Computed values

compound  system  functional  remark  result
β-Si3N4(0001) with 6.0 NH2 and 6.0 NH per nm²  O atom (in C6H15O3Si; bonded to C and Si; accepting an H bond from N; one of 3 alike) of the adsorbed product of the step N-H* + Si(OEt)4 → N-Si(OEt)3* + EtOH, coverage 0.67 per nm²  r²SCAN ΔSCF on r²SCAN+rVV10 geometries  its lab check passed, but had no case like this; the product may have lower forms  O 1s XPS binding energy referred to the vacuum level of the surface before adsorption and calibrated to a single measured peak 536.35 eV
w-AlN  Cr_{Al} center, q = +1, S = 2/2, n_def = 1×10²⁰ cm⁻³, without phonon–carrier scattering, orientational average  PBEsol (partly with r²SCAN force constants) + T-matrix and Boltzmann transport  the same calculation in r2SCAN missed its lab check on dopants that give free carriers; the defect's scattering is probably a little low; leaves out scattering by the defect's spin or reorientation  LTC at 300 K with the defect modelled solely by changes in interatomic force constants 257 W/m·K